DFT results

In5P3As2 in Cm was studied in PBEsol, where its theoretical gap between filled and empty levels equals 0.141 eV.
Within SCAN, a N-on-C substitution (site 2 of 4) in trigonal zirconium tantalum carbide (ZrTa2C3) in P-3m1, #164 (1 out of 18) is found to have a density of states within about 0.4 eV of the Fermi level of 0.266 states/eV per atom.
A (10-10) film of CrGeTe2 (about 11 Å thick (on the ordered crystal's own axes)) was studied in PBE, where its net magnetic moment equals 1.00 μB per atom.
Within LDA, a two-dimensional structure of monoclinic Sn2ZrS3Se3 in Cm, #8 (1 layer thick) (remark: doubtful) is found to have an electron affinity of 5.79 eV.
orthorhombic Al2PAs (1 1 0) in Pmn21, #31 (10.2 Å thick) was studied in PW91, where its ionization potential equals 5.53 eV.
Within r²SCAN+rVV10, FeTi2S4 in C2/m is found to have a density of states within about 0.2 eV of the Fermi level of 0.480 states/eV per atom.
Within EAM (force field), rhombohedral intermetallic CoAl3 in R-3m, #166 is found to have an elastic constant C44 of 41.15 GPa, a Poisson's ratio (Hill average) of 0.309, a longitudinal speed of sound in a polycrystal of 5.503 km/s, a transverse speed of sound in a polycrystal of 2.890 km/s and an elastic Debye temperature of 398.6 K.
C14 YMg2 (10-10) (15.6 Å thick) was studied in r2SCAN, where its density of states within about 0.2 eV of the Fermi level equals 0.976 states/eV per atom.